First-principles data

Calculations on the transition state of the gas-phase reaction Hf(CH3O)3Cp + Si(NH2)4 → Hf(CH3O)2(NH2)Cp + Si(NH2)3(OCH3) (singlet path, step 1 of 2; second reactant: a molecular model of an amino group; surface modeled: silicon nitride) with ωB97X-D3(BJ) (remark: another of the model's groups binds in the highest saddle, which may lie too low) yield a Si-O internuclear distance for the bond formed in going from reactants to products of 1.96 angstrom and a MBO of the Si–O bond that forms in the reaction of 0.54.
Calculations on MnP-type MoAs (Pnma) (r2SCAN structure, axes b < a < c) with r2SCAN with spin–orbit coupling + Boltzmann transport with a constant relaxation time (remark: the same calculation in r2SCAN missed its lab check on Hall coefficients for a constant mean free path) yield an ordinary Hall coefficient for B ∥ a and ω_cτ ≪ 1 at 295 K (R_H < 0 for electrons) of -2.18 ×10⁻¹⁰ m³/C, a low-field Hall coefficient R_0 for H ∥ b at T = 295 K of -4.75 ×10⁻¹⁰ m³/C, a normal Hall coefficient at 295 K in a weak magnetic field parallel to c (negative for n-type conduction) of 3.27 ×10⁻¹⁰ m³/C and a directional mean of the ordinary Hall coefficient for ω_cτ ≪ 1 at 295 K (R_H < 0 for electrons) of -1.22 ×10⁻¹⁰ m³/C.
Calculations on As in place of one Ni atom 5.0 Å below the Ni/Si-terminated NiSi(010) surface (axes b < a < c) with rev-vdW-DF2 yield a height of As relative to the top atomic plane of the clean surface of -4.88 angstrom, an As off-centering distance of 0.21 angstrom, an As–Si NN distance of 2.44 angstrom, an As–Ni NN distance of 2.58 angstrom, a Bader net atomic charge Q(As) of -0.51 e and a largest shift in a host atom's position of 0.37 angstrom.
With transition-state theory on optB88-vdW//r2SCAN+rVV10, we obtain for the reaction RuO4 → RuO4* (between the inhibitors) at a full inhibitor layer of trichloro(propyl)silane (bound by Si(nPr)Cl3 → SiC3H7Cl2* + Cl*; 2.0 per nm²) on bare Cu(111) surface (1.48 nm² supercell, gas pressure 10 Pa) (remark: not checked against measurements; from a constrained structure, not a true saddle; the inhibitors move aside, over an unknown barrier; the top may be a constrained point on the way into the layer; with estimated vibrations) a log10(k/s⁻¹) from the adsorbed state at 250 °C of 9.0.
With r2SCAN molecular dynamics, we obtain for the magnesium recoil atom in magnesium oxide (MgO) (Fm3̄m) (PKA coordinated by 6 O, 184-atom supercell, 0 K, recoil direction [-1 -0.15 0.14], 12° from the direction to a bonded neighbor, impact parameter 0.4 Å with the O atom 2.0 Å ahead, single trajectory, PKA energy 81 eV) a ΔE_pot at 3.11 fs (relative to the pristine crystal) of 8.20 eV, a ΔE_pot at 4.47 fs (relative to the pristine crystal) of 23.95 eV, a ΔE_pot at 7.07 fs (relative to the pristine crystal) of 23.38 eV, a ΔE_pot at 10.05 fs (relative to the pristine crystal) of 32.34 eV, a ΔE_pot at 15.16 fs (relative to the pristine crystal) of 26.78 eV and a ΔE_pot at 22.86 fs (relative to the pristine crystal) of 39.01 eV.
With ωB97M-V/SMD//B3LYP-D4, we obtain for the fifth intermediate in the aqueous cleavage of the Si-N bond of Si(NH2)3-N(SiH3)2 (a cluster model of silicon nitride) by HF with acetic acid (3 further explicit waters, etchant at 1 mol/L, its parts already together, associative path; at this point: adduct) a Si–N(leaving group) Wiberg bond index of 0.43, an IAO-derived charge of the silicon center of 1.75 e and a partial charge on the leaving nitrogen from intrinsic atomic orbital analysis of -1.10 e.
Calculations on w-AlN:Sc with Sc at 33.3% of cation sites (zero stress, single Al₃₂Sc₁₆N₄₈ SQS, homogeneous polarization switching via the nonpolar h-BN-like phase) with r²SCAN (remark: not checked against measurements) yield a switching barrier E_b of 91.2 meV per formula unit and a ΔE(reversed − initial), same dopant site occupancy of 1.3 meV per formula unit.
With optB88-vdW//rev-vdW-DF2, we obtain for CH₃C(O)NCH₂(ads) on Ni(111) (remark: the same calculation in rev-vdW-DF2 missed its lab check on binding energies) a harmonic Gibbs free energy of adsorption at 10 Pa and 200 °C of -0.71 eV, a harmonic Gibbs free energy of adsorption at 10 Pa and 300 °C of -0.41 eV and a harmonic Gibbs free energy of adsorption at 10 Pa and 400 °C of -0.11 eV.
With one-shot HSE06 on r2SCAN+rVV10 orbitals and geometries, we obtain for a free-standing (111) slab of polar orthorhombic (Pca21) Hf₀.₅Zr₀.₅O₂ with 5 cation layers (polar axis along c, alternating Hf and Zr planes, 1 H₂O adsorbed per 45 Å² surface cell on each side) (remark: not checked against measurements; sensitive to the arrangement of H; the k-mesh can miss a band edge) an electron affinity from the bulk CBM at the positive polar surface of 1.38 eV and a depth of the bulk conduction band minimum below the vacuum level of the negative polar face of 3.12 eV.
Calculations on the transition state of the gas-phase protolysis BCl3 + H2O2 → BCl2OOH + HCl (singlet path) with ωB97X-D3(BJ) yield a magnitude of the imaginary vibrational frequency of 1155 cm-1 and a sum of Hirshfeld charges on the atoms of the first reactant of -0.09 e.
Calculations on dissociative electron attachment to gas-phase TaClBr₃ yielding TaClBr₂⁻ + Br with ωB97M-V//ωB97X-D3(BJ) (remark: not checked against measurements) yield a thermochemical threshold at 0 K of 2.09 eV.
With r2SCAN+rVV10, we obtain for the reaction Si2H6(g) → Si2H5* + H* (dissociative adsorption) at two neighbouring rebonded atoms at a step's foot (bare Ge and bare Ge) on otherwise H-terminated Si(001)-(2×1) with rebonded SB steps (slab model with a 4.73 nm² lateral cell) a ZPE contribution to the surface reaction barrier E_a, referenced to the adsorbed reactant of -0.02 eV, a zero-point energy correction to the transition-state energy relative to the separated reactants of -0.02 eV, a change in zero-point energy on adsorption, before reaction of 0.00 eV and a ZPE correction to the reaction energy, separated reactants → product of 0.03 eV.
Calculations on H impurity at the Sigma 11 (113) symmetric tilt boundary about [11̄0] in fcc Rh (solute concentration at the boundary of 1 atom/0.84 nm²) with GGA-PBEsol (remark: the same calculation in r2SCAN missed its lab check) yield an impurity segregation energy at the preferred site with respect to an interstitial position in bulk Rh (negative = exothermic) of -0.18 eV.
Calculations on wurtzite GaN with Y on 33.3% of the cation sites ((0001) film at +3% biaxial strain, one quasi-random Ga32Y16N48 cell, single domain) with LDA (remark: the same calculation in r2SCAN+rVV10 missed its lab check) yield an effective piezoelectric coefficient d33,f of a clamped film along the film normal of 12.06 pm/V.
With PBE0-D3(BJ), we obtain for gaseous Co(thd)2 (thd: 2,2,6,6-tetramethyl-3,5-heptanedionato) an energy of the doublet relative to the quartet of 45.5 kJ/mol.
Calculations on an O atom (bonded to 3 Hf at 2.08 to 2.23 Å; 2.3 Å from the defect's centre; 3.6 Å into the monoclinic HfO2(010) from the electrode's outer plane) at H on O's site (1.8 Å into the monoclinic HfO2(010) from the electrode's outer plane) in a stack of monoclinic HfO₂(010) sandwiched between TiN(001) electrodes with r2SCAN ΔSCF (remark: atoms' shifts narrowly missed their lab check; one small model of the interface; the stack has a lower, rebuilt form) yield an O 1s chemical shift relative to the same atom in the absence of the defect of 0.84 eV.
Calculations on the reaction AlMe2(OiPr) → AlMe(OiPr)* + Me* (dissociative adsorption) on bare Mo(110) surface (slab model with a 1.12 nm² lateral cell) with r2SCAN+rVV10 yield a ZPE correction to the reaction energy, separated reactants → product of -0.06 eV.
With r2SCAN with HSE06 band edges + a polaron self-interaction correction, we obtain for an Al atom occupying a Si lattice site in zircon (ZrSiO₄) (best-case growth conditions for incorporation, μ_Al = -6.62 eV and μ_Si = -7.11 eV with the elemental standard states as zero) (remark: not checked against measurements) a formation energy E_f of the defect with charge 0 for a Fermi level at the top of the valence band of 2.35 eV.
With vdW-DF2, we obtain for (3-aminopropyl)triethoxysilane adsorbed on Ru(0001), with a full layer of H in fcc hollows (coverage 0.63 × 10¹⁴ cm⁻², molecular state) (remark: at best metastable, as a reacted form is lower in r2SCAN+rVV10) a shortest bond from adsorbate N to surface Ru of 2.51 angstrom.
With DLPNO-CCSD(T)/CBS//B3LYP-D4 plus ωB97M-V/SMD solvation, we obtain for the aqueous reaction HCl + Ge(OH)3(OGeH3) → GeH3(OH) + GeCl(OH)3 (undissociated molecules at 1 mol/L in pure water, no explicit solvent) (remark: checked against only a few measurements) a ΔG_rxn at 25 °C of -24.7 kJ/mol.
With rev-vdW-DF2, we obtain for the band of the Si-H stretch of SiH bonded to three Si (2 modes per cell) at the reacting site before the step SiH2Cl2(g) → SiH2Cl* + Cl* (at two bonded surface atoms (bare Ge and bare Ge)) on H/Si(110) (H-capped everywhere but the reacting site) (computational cell 1.3 nm² in area) an intensity-weighted average harmonic wavenumber of 2064 cm-1.
With rev-vdW-DF2//r2SCAN+rVV10, we obtain for the reaction MoCl4* + H2 → MoHCl3* + HCl on wurtzite CoO(0001) with 5.7 bridging OH per nm² (a model of cobalt's native oxide), carrying the product of MoCl5 → MoCl4* + Cl* (1.40 nm² of surface per supercell) (remark: not checked against measurements; other bonds change too; the precursor's own reaction is doubtful; this method nearly closes the oxide's gap) a final-state energy with products adsorbed, relative to reactants at infinite separation of 0.50 eV, a ΔE_r for non-interacting reactants going to non-interacting products of 1.34 eV and a product desorption energy of 0.84 eV.
With r2SCAN ΔSCF on HSE06 geometries, we obtain for a Si atom (bonded to 1 H at 1.50 Å and 3 Si at 2.36 to 2.40 Å; bonded to the added H; 2.4 Å into the Si from the interface) at a Si vacancy with added 2 H (charge +1; spin moment 1 μB; 3.8 Å into the Si from the interface) in a stack of Si₃N₄/Si(001) (remark: atoms' shifts narrowly missed their lab check; one small model of the interface; the mean of any spin-split line; the frozen core made Si's shifts 12% too large in test molecules) a Si 2p BE shift (zero at the mean line inside defect-free Si) of 0.30 eV.
Calculations on the aqueous conversion of [Zn(C3H4N2)2(H2O)4]²⁺ (octahedral, singlet, ligand bound by 2 ring N, protonated at ring N ×2) to [Zn(C3H4N2)2(H2O)2]²⁺ (tetrahedral, singlet, ligand bound by 2 ring N, protonated at ring N ×2) (balanced by liquid water; ligand, in any protonation state: pyrazole) with r2SCAN-D4/SMD//B3LYP-D4 with no outer waters (remark: not checked against measurements) yield a ΔG°(25 °C) of 12.7 kJ/mol.
With r2SCAN+rVV10, we obtain for tetrakis(dimethylamido)hafnium adsorbed on a full inhibitor layer of (diethylamino)trimethylsilane (bound by SiMe3(NEt2) + H* → SiC3H9* + C4H11N; 2.5 per nm²) on amorphous HfO2 with 6.7 OH per nm² (1.19 nm² cell) (remark: one patch of a glass that a learned potential made) a shortest distance from the molecule's H to the surface's Hf of 3.23 angstrom, a precursor Hf height relative to the top of the undisturbed layer (highest heavy atom) of 1.0 angstrom and a net molecular charge in the adsorbed state (Bader partitioning) of 0.00 e.
Calculations on a W atom occupying an Al lattice site in wurtzite aluminum nitride (P6₃mc) (defect charge +1, spin magnetic moment 2 μ_B) with r²SCAN yield a W off-site displacement Δr of 0.19 angstrom.
Calculations on the reaction HfCl4 → HfCl4* (between the inhibitors) at a full inhibitor layer of butyl(dimethylamino)dimethylsilane (bound by SiMe2(nBu)(NMe2) → SiC8H20N* + ½ H2; 2.0 per nm²), less one molecule per cell, on bare W(110) surface (1.48 nm² supercell, gas pressure 10 Pa) with transition-state theory on rev-vdW-DF2//r2SCAN+rVV10 (remark: not checked against measurements; from a constrained structure, not a true saddle; the top may be a constrained point on the way into the layer; with estimated vibrations) yield a base-10 logarithm of the per-site net rate in s⁻¹ at 150 °C, assuming no competing reactions of 2.4, a base-10 logarithm of the per-site net rate in s⁻¹ at 250 °C, assuming no competing reactions of 1.8 and a base-10 logarithm of the per-site net rate in s⁻¹ at 350 °C, assuming no competing reactions of 1.4.
With GGA-PBEsol, we obtain for (Sc, F) co-substituted perovskite SrHfO₃ (1 Sc on Hf sites and 1 F on O sites per 8 formula units) (0 K clamped monodomain response, lowest-energy atomic arrangement found, zero-stress geometry in P1, axes a_pc ≤ b_pc ≤ c_pc) (remark: not checked against measurements) a differential permittivity along b averaged over fields from −1 to +1 MV/cm of 29.2, an induced polarization along b at 1 MV/cm (stiffer sense) of 2.50 μC/cm2, a charged energy density for a b-axis field of 1 MV/cm with the dielectrically stiffer polarity of 1.24 J/cm³, an induced polarisation along the b axis at 1 MV/cm (softer polarity) of 2.50 μC/cm2 and an energy-storage density W at E = 1 MV/cm (E ∥ b, softer polarity) of 1.25 J/cm³.
Calculations on an O vacancy near the interface of amorphous HfO2 on monolayer WSe2 (1.5 Å into the amorphous HfO2 from interface 2, at a site bonded to 3 Hf) with HSE06+D3(BJ) (remark: one site in one model; one charge is only metastable; this method missed its lab check; includes rebonding) yield a vertical level above valence band of monolayer WSe2 (charge 0 to +1) of 0.99 eV, a relaxation energy after the vertical transition from charge 0 to +1 of 0.84 eV and a ΔQ between the relaxed geometries of charge states +1 and 0 of 8.1 amu^½ Å.
Calculations on the gas-phase ligand-exchange reaction InCl₃ + Si₂H₆ → InHCl₂ + SiH₃SiH₂Cl with CCSD(T)//ωB97X-D3(BJ) (remark: not checked against measurements) yield a Δ_rH(298 K) of 7.9 kJ/mol.
Calculations on regular O site near the interface between amorphous InGaZn₄O₇ and amorphous Al₂O₃ on top of it (6.7 Å into the amorphous InGaZn4O7 from interface 2, total charge +1, reaction: O-H → H on another O, sought towards the channel's middle) with r2SCAN + harmonic transition-state theory (remark: one path at one site in one model; the products have a lower arrangement; only H's modes are counted; no tunnelling; not checked against measurements) yield a H/D KIE for the reverse step at 125 °C of 3.7 and a H/D KIE for the reverse step at 400 °C of 2.4.
Calculations on a free pair of neutral oxygen and rhodium atoms (lowest-energy state found, with respect to the isolated atoms) with scalar-relativistic PBE0 (remark: not checked against measurements) yield an interaction energy ΔE_int at 1 Å of 36.84 eV, an interaction energy ΔE_int at 1.1 Å of 19.66 eV, an interaction energy ΔE_int at 1.2 Å of 8.960 eV, an interaction energy ΔE_int at 1.3 Å of 2.510 eV, an interaction energy ΔE_int at 1.4 Å of -1.177 eV and an interaction energy ΔE_int at 1.5 Å of -3.094 eV.